Simulation summary

According to a model fitted to full electron-phonon transport (PBEsol, on bands fitted to HSE06's), Be2Si2C3 (I-4m2) (carriers: electrons) has an optimal orientation-averaged n-type S²σ from a model fitted to full e-ph matrix elements of 66 μW/(cm K²).